PBE0-D3(BJ)/SMD//B3LYP-D4 gives the aqueous cleavage of the Si-C bond of SiF3-CH2SiH3 (a cluster model of SiC or SiCO) by F⁻ with NH4⁺ (3 extra explicit H2O, [preassociated etchant] = 1 M, associative mechanism) (remark: this method missed its lab check) a Gibbs energy barrier at 25 °C (largest rise from the reactants or any minimum reached first, even off the path) of 116.9 kJ/mol and a log10 of the Eyring rate per bond in s⁻¹ (25 °C, 1 mol/L of preassociated etchant) of -7.7. PBE0-D3(BJ)/SMD//B3LYP-D4 predicts that the aqueous cleavage of the Si-H bond of Si(SiH3)3-H (a cluster model of silicon) by OH⁻ (1 further explicit water, etchant at 1 mol/L, associative path) (remark: this method missed its lab check; with so few waters the barrier may be far off) has a Gibbs energy barrier at 25 °C (largest rise from the reactants or any minimum reached first) of 49.9 kJ/mol and a log10 of the Eyring rate per bond in s⁻¹ (25 °C, 1 mol/L of etchant) of 4.1. ωB97M-V/C-PCM//B3LYP-D4 predicts that Si-O bond breaking by F⁻(aq) in SiGe modeled as a SiH(GeH₃)₂-OH cluster (3 additional explicit water molecules, 1 M etchant, associative pathway, not the lowest path found) (remark: this method missed its lab check; rough, as a constrained structure stands in for a saddle) has a Gibbs energy barrier at 25 °C (largest rise from the reactants or any minimum reached first) of 94.2 kJ/mol. PBE0-D3(BJ)/SMD//B3LYP-D4 gives the aqueous cleavage of the Si-O bond of Si(CH3)2(OH)-OH (a cluster model of a low-k organosilicate) by water (helped by H3PO4) (3 further explicit waters, etchant at 1 mol/L, direct path with no adduct) (remark: this method missed its lab check) a Gibbs energy barrier at 25 °C (largest rise from the reactants or any minimum reached first) of 87.2 kJ/mol and a log10 of the Eyring rate per bond in s⁻¹ (25 °C, 1 mol/L of etchant) of -2.5. ωB97M-V/C-PCM//B3LYP-D4 predicts that the aqueous reaction Ti(OSiH₃)₂(OH)-OSiH₃ + HF (Ti–O cleavage, Ti silicate cluster model) (3 extra explicit H2O, [etchant] = 1 M, incoming ligand coordinates to the metal first) (remark: this method missed its lab check; the metal has fewer neighbors than in many solids, so may react far more easily than its film; the metal may hold too few waters; ωB97M-V's barriers on metals are below measured ones; forms with a further bridge, which can be much lower, were left out) has a Gibbs energy barrier at 25 °C (largest rise from the reactants or any minimum reached first) of 53.2 kJ/mol and a log10 of the Eyring rate per bond in s⁻¹ (25 °C, 1 mol/L of etchant) of 3.5. LC-ωPBE-D3(BJ)/SMD//B3LYP-D4 gives the aqueous cleavage of the Si-O bond of Si(OH)3-OAl(OH)3⁻ (a cluster model of a silicate of Al) by acid hydrolysis with H3O⁺ (3 additional explicit water molecules, 1 M etchant, associative pathway, not the lowest path found) (remark: this method missed its lab check; the metal has fewer neighbors than in many solids, so may react far more easily than its film; the metal may hold too few waters; forms with a further bridge, which can be much lower, were left out) a Gibbs energy barrier at 25 °C (largest rise from the reactants or any minimum reached first) of 81.9 kJ/mol. ωB97M-V/C-PCM//B3LYP-D4 predicts that the aqueous cleavage of the Si-O bond of Si-OH at a corner of the cube Si8O12, whose other corners bear H (a cluster model of SiO2) by HF (3 additional explicit water molecules, 1 M etchant, associative pathway, not the lowest path found) (remark: this method missed its lab check) has a Gibbs energy barrier at 25 °C (largest rise from the reactants or any minimum reached first) of 78.0 kJ/mol. PBE0-D3(BJ)/SMD//B3LYP-D4 gives the aqueous cleavage of the Si-As bond of SiH2(OH)-AsH2 (a cluster model of arsenic-doped silicon) by water (helped by NH3) (3 further explicit waters, etchant at 1 mol/L, associative path) (remark: this method missed its lab check) a Gibbs energy barrier at 25 °C (largest rise from the reactants or any minimum reached first) of 48.4 kJ/mol and a log10 of the Eyring rate per bond in s⁻¹ (25 °C, 1 mol/L of etchant) of 4.3. r2SCAN-D4/SMD//B3LYP-D4 predicts that hydrolytic Si–O bond scission of Si(OH)₃-OH by H₃O⁺ in aqueous acid (no additional explicit H2O molecules, 1 mol/L etchant, associative route) (remark: this method missed its lab check; with so few waters the barrier may be far off) has a Gibbs energy barrier at 25 °C (largest rise from the reactants or any minimum reached first) of 51.8 kJ/mol and a log10 of the Eyring rate per bond in s⁻¹ (25 °C, 1 mol/L of etchant) of 3.7. ωB97M-V/C-PCM//B3LYP-D4 predicts that the reaction of HCl with Y(OH)₂(H₂O)–OY(OH)₂(H₂O) (model compound for Y₂O₃) that cleaves the Y–O linkage in aqueous solution (pathway with the new ligand coordinating to the metal first, 3 additional explicit waters, preformed etchant complex at 1 mol/L) (remark: this method missed its lab check; the metal has fewer neighbors than in many solids, so may react far more easily than its film; the metal may hold too few waters; ωB97M-V's barriers on metals are below measured ones; forms with a further bridge, which can be much lower, were left out) has a Gibbs energy barrier at 25 °C (largest rise from the reactants or any minimum reached first) of 82.0 kJ/mol and a log10 of the Eyring rate per bond in s⁻¹ (25 °C, 1 mol/L of preassociated etchant) of -1.6. ωB97M-V/C-PCM//B3LYP-D4 predicts that the aqueous cleavage of the Ge-Ge bond of GeH2-Ge on an edge of a ten-atom cage cut from germanium and capped with H, as on a (100) face (a cluster model of germanium) by OH⁻ (explicit solvation by 3 extra waters, 1 molar etchant, direct channel, not via an adduct) (remark: this method missed its lab check; ωB97M-V's barriers for Ge and SiGe are far above those from measured etch rates) has a Gibbs energy barrier at 25 °C (largest rise from the reactants or any minimum reached first) of 105.2 kJ/mol and a log10 of the Eyring rate per bond in s⁻¹ (25 °C, 1 mol/L of etchant) of -5.6. LC-ωPBE-D3(BJ)/SMD//B3LYP-D4 predicts that Si–H bond breaking in the silicon cluster model Si(SiH₃)F₂–H by neutral HF and the H₃O⁺ cation in aqueous solution (3 extra explicit H2O, [preassociated etchant] = 1 M, associative mechanism) (remark: this method missed its lab check) has a Gibbs energy barrier at 25 °C (largest rise from the reactants or any minimum reached first) of 73.4 kJ/mol and a log10 of the Eyring rate per bond in s⁻¹ (25 °C, 1 mol/L of preassociated etchant) of -0.1. LC-ωPBE-D3(BJ)/SMD//B3LYP-D4 gives aqueous-phase scission of the titanium–oxygen bond in Ti(OH)₃-OTi(OH)₃ (a molecular model for TiO₂) by H₂O₂ (whose oxygen–oxygen bond stays intact) (3 extra explicit H2O, [etchant] = 1 M, incoming ligand coordinates to the metal first) (remark: this method missed its lab check; the metal has fewer neighbors than in many solids, so may react far more easily than its film; the metal may hold too few waters; ωB97M-V's barriers on metals are below measured ones; forms with a further bridge, which can be much lower, were left out) a Gibbs energy barrier at 25 °C (largest rise from the reactants or any minimum reached first) of 43.7 kJ/mol and a log10 of the Eyring rate per bond in s⁻¹ (25 °C, 1 mol/L of etchant) of 5.1. PBE0-D3(BJ)/SMD//B3LYP-D4 predicts that rupture of the Si–N linkage of Si(CH₃)(OH)₂-NHSiH₃ (a molecular model of SiCN) on attack by HF together with H₃PO₄ in water (3 extra explicit H2O, [preassociated etchant] = 1 M, associative mechanism) (remark: this method missed its lab check; ωB97M-V's Si-N barriers are far below those from measured etch rates) has a Gibbs energy barrier at 25 °C (largest rise from the reactants or any minimum reached first) of 33.6 kJ/mol and a log10 of the Eyring rate per bond in s⁻¹ (25 °C, 1 mol/L of preassociated etchant) of 6.9. LC-ωPBE-D3(BJ)/SMD//B3LYP-D4 gives the reaction of HF with Ga(OH)₂(H₂O)–SbH₂ (model compound for GaSb) that cleaves the Ga–Sb linkage in aqueous solution (microsolvated by 3 additional H2O, etchant at 1 M, associative route (new group binds the metal first), not the lowest identified) (remark: this method missed its lab check; the metal has fewer neighbors than in many solids, so may react far more easily than its film; the metal may hold too few waters; ωB97M-V's barriers on metals are below measured ones) a Gibbs energy barrier at 25 °C (largest rise from the reactants or any minimum reached first) of 93.4 kJ/mol. DLPNO-CCSD(T)/CBS//B3LYP-D4 plus ωB97M-V/SMD solvation predicts that the attack of water on silicon (modeled by the Si(SiH₃)(OH)₂-H cluster), aided by NH₃(aq), with rupture of the Si–H bond (3 additional explicit water molecules, 1 M etchant, associative pathway, not the lowest path found) (remark: this method missed its lab check) has a Gibbs energy barrier at 25 °C (largest rise from the reactants or any minimum reached first) of 84.6 kJ/mol. DLPNO-CCSD(T)/CBS//B3LYP-D4 plus ωB97M-V/SMD solvation gives silicon–carbon bond cleavage by HF under aqueous conditions for SiC or SiCO modeled as the cluster SiF₃-CH₂CH₂SiH₃ (plus 3 explicit H2O, etchant conc. 1 M, proceeding associatively) (remark: this method missed its lab check) a Gibbs energy barrier at 25 °C (largest rise from the reactants or any minimum reached first) of 146.2 kJ/mol and a log10 of the Eyring rate per bond in s⁻¹ (25 °C, 1 mol/L of etchant) of -12.8. PBE0-D3(BJ)/SMD//B3LYP-D4 predicts that the Si-Si bond of Si(OH)₂-Si on an edge of an H-terminated ten-atom silicon cluster (a (100) surface model), oxidized by H₂O₂ in the presence of HCl in water (stepwise oxidation mechanism, with 3 additional explicit waters, etchant as a preformed complex at 1 M) (remark: this method missed its lab check) has a Gibbs energy barrier at 25 °C (largest rise from the reactants or any minimum reached first) of 82.0 kJ/mol and a log10 of the Eyring rate per bond in s⁻¹ (25 °C, 1 mol/L of preassociated etchant) of -1.6. LC-ωPBE-D3(BJ)/SMD//B3LYP-D4 predicts that aqueous In-N scission with the HF/H₃O⁺ pair as the etchant (In(NH₂)₂(NH₃)-NHIn(NH₂)₂(NH₃) cluster for InN) (pathway with the new ligand coordinating to the metal first, 3 additional explicit waters, preformed etchant complex at 1 mol/L) (remark: this method missed its lab check; the metal has fewer neighbors than in many solids, so may react far more easily than its film; the metal may hold too few waters; ωB97M-V's barriers on metals are below measured ones; forms with a further bridge, which can be much lower, were left out) has a Gibbs energy barrier at 25 °C (largest rise from the reactants or any minimum reached first) of 86.6 kJ/mol and a log10 of the Eyring rate per bond in s⁻¹ (25 °C, 1 mol/L of preassociated etchant) of -2.4. r2SCAN-D4/SMD//B3LYP-D4 predicts that the aqueous cleavage of the Si-Si bond of SiF2-Si on an edge of a ten-atom cage cut from silicon and capped with H, as on a (100) face (a cluster model of silicon) by water (helped by NH3) (3 further explicit waters, etchant at 1 mol/L, associative path) (remark: this method missed its lab check) has a Gibbs energy barrier at 25 °C (largest rise from the reactants or any minimum reached first) of 32.0 kJ/mol and a log10 of the Eyring rate per bond in s⁻¹ (25 °C, 1 mol/L of etchant) of 7.2. ωB97M-V/SMD//B3LYP-D4 gives the reaction of F⁻ with the SiGe oxide cluster model Ge(OH)₃-OSiH₃ that breaks the Ge–O bond in aqueous solution (plus 6 explicit H2O, etchant conc. 1 M, proceeding associatively) (remark: this method missed its lab check) a Gibbs energy barrier at 25 °C (largest rise from the reactants or any minimum reached first) of 53.6 kJ/mol, a log10 of the Eyring rate per bond in s⁻¹ (25 °C, 1 mol/L of etchant) of 3.4 and a log10 of the second-order Eyring rate constant per bond in L mol⁻¹ s⁻¹ (25 °C, dilute limit) of 4.1. PBE0-D3(BJ)/SMD//B3LYP-D4 predicts that scission of the Ge-H bond of GeH₃-H by HF with H₃O⁺ in water (3 additional explicit water molecules, 1 M preassociated etchant, direct pathway without adduct formation) (remark: this method missed its lab check; ωB97M-V's barriers for Ge and SiGe are far above those from measured etch rates) has a Gibbs energy barrier at 25 °C (largest rise from the reactants or any minimum reached first) of 128.1 kJ/mol and a log10 of the Eyring rate per bond in s⁻¹ (25 °C, 1 mol/L of preassociated etchant) of -9.6. r2SCAN-D4/SMD//B3LYP-D4 gives the aqueous cleavage of the Si-O bond of SiH(SiH3)2-OH (a cluster model of silicon) by water (3 further explicit waters, in pure water, an alternative to the lowest path found, associative path) (remark: this method missed its lab check) a Gibbs energy barrier at 25 °C (largest rise from the reactants or any minimum reached first) of 82.9 kJ/mol. ωB97M-V/C-PCM//B3LYP-D4 predicts that Ge–Ge oxidation by H₂O₂(aq) in the GeH₂(GeH₃)-GeH₃ cluster model of Ge (2 additional explicit water molecules, 1 M etchant, single-step oxidation) (remark: this method missed its lab check; ωB97M-V's barriers for Ge and SiGe are far above those from measured etch rates) has a Gibbs energy barrier at 25 °C (largest rise from the reactants or any minimum reached first) of 172.5 kJ/mol and a log10 of the Eyring rate per bond in s⁻¹ (25 °C, 1 mol/L of etchant) of -17.4. ωB97M-V/SMD//B3LYP-D4 predicts that the aqueous cleavage of the Ti-O bond of TiF3-OTi(OH)3 (a cluster model of TiO2) by water (3 further explicit waters, in pure water, hydrolysis) (remark: this method missed its lab check; the metal has fewer neighbors than in many solids, so may react far more easily than its film; the metal may hold too few waters; ωB97M-V's barriers on metals are below measured ones; forms with a further bridge, which can be much lower, were left out) has a Gibbs energy barrier at 25 °C (largest rise from the reactants or any minimum reached first) of 48.5 kJ/mol and a log10 of the Eyring rate per bond in s⁻¹ (25 °C, in pure water) of 4.3. r2SCAN-D4/SMD//B3LYP-D4 predicts that the wet-etch step in which aqueous HF₂⁻ breaks the Si-H bond of the silicon model cluster Si(SiH₃)₃-H (plus 4 explicit H2O, etchant conc. 1 M, proceeding associatively) (remark: this method missed its lab check) has a Gibbs energy barrier at 25 °C (largest rise from the reactants or any minimum reached first) of 82.7 kJ/mol and a log10 of the Eyring rate per bond in s⁻¹ (25 °C, 1 mol/L of etchant) of -1.7. r2SCAN-D4/SMD//B3LYP-D4 gives the aqueous cleavage of the Si-N bond of Si(OH)3-NH2 (a cluster model of silicon nitride) by HF (1 further explicit water, etchant at 1 mol/L, associative path) (remark: this method missed its lab check; another of the molecules may react from a side branch more easily; ωB97M-V's Si-N barriers are far below those from measured etch rates) a Gibbs energy barrier at 25 °C (largest rise from the reactants or any minimum reached first) of 22.5 kJ/mol and a log10 of the Eyring rate per bond in s⁻¹ (25 °C, 1 mol/L of etchant) of 8.8. LC-ωPBE-D3(BJ)/SMD//B3LYP-D4 gives aqueous-phase rupture of the Ge–O linkage in Ge(OH)₃-OSiH₃, a cluster mimicking the oxide on SiGe, by the HF₂⁻ anion (plus 6 explicit H2O, etchant conc. 1 M, proceeding associatively) (remark: this method missed its lab check) a Gibbs energy barrier at 25 °C (largest rise from the reactants or any minimum reached first) of 43.2 kJ/mol and a log10 of the Eyring rate per bond in s⁻¹ (25 °C, 1 mol/L of etchant) of 5.2. LC-ωPBE-D3(BJ)/SMD//B3LYP-D4 gives the aqueous cleavage of the Si-O bond of Si(OH)3-OB(OH)3⁻ (a cluster model of borosilicate glass) by HF with HCl (3 extra explicit H2O, [preassociated etchant] = 1 M, associative mechanism) (remark: this method missed its lab check) a Gibbs energy barrier at 25 °C (largest rise from the reactants or any minimum reached first) of 45.6 kJ/mol and a log10 of the Eyring rate per bond in s⁻¹ (25 °C, 1 mol/L of preassociated etchant) of 4.8. ωB97M-V/SMD//B3LYP-D4 predicts that H₃O⁺-mediated Si–Ge bond hydrolysis in SiH(OH)₂–GeH₃ (SiGe cluster model) in aqueous solution (3 additional explicit water molecules, 1 M etchant, associative pathway, not the lowest path found) (remark: this method missed its lab check; a structure keeps a stray imaginary mode; probably too high, as the hydronium must stay beside the bond; ωB97M-V's barriers for Ge and SiGe are far above those from measured etch rates) has a Gibbs energy barrier at 25 °C (largest rise from the reactants or any minimum reached first) of 129.0 kJ/mol. LC-ωPBE-D3(BJ)/SMD//B3LYP-D4 gives Ti-O bond breaking by F⁻(aq) in TiO₂ modeled as a Ti(OH)₃-OTi(OH)₃ cluster (1 further explicit water, etchant at 1 mol/L, an alternative to the lowest path found, a path on which the metal first binds the new group) (remark: this method missed its lab check; the metal has fewer neighbors than in many solids, so may react far more easily than its film; the metal may hold too few waters; with so few waters the barrier may be far off; ωB97M-V's barriers on metals are below measured ones; forms with a further bridge, which can be much lower, were left out) a Gibbs energy barrier at 25 °C (largest rise from the reactants or any minimum reached first) of 51.3 kJ/mol. LC-ωPBE-D3(BJ)/SMD//B3LYP-D4 predicts that the aqueous oxidation of the Si-Si bond of SiH-Si at a corner of a ten-atom cage cut from silicon and capped with H, as on a (111) face (a cluster model of silicon) by H2SO5 (3 further explicit waters, etchant at 1 mol/L, its parts already together, one-step oxidation) (remark: this method missed its lab check) has a Gibbs energy barrier at 25 °C (largest rise from the reactants or any minimum reached first) of 159.9 kJ/mol and a log10 of the Eyring rate per bond in s⁻¹ (25 °C, 1 mol/L of preassociated etchant) of -15.2.